Computed values

Crystal & Space group & System & Functional & N(E) within ~0.2 eV of E$_{F}$ [states/eV per atom] \\
\hline
Sc2Cu2In & P4/mbm & (100) surface, 10.7 Å film & DFT (r2SCAN) & 0.875 \\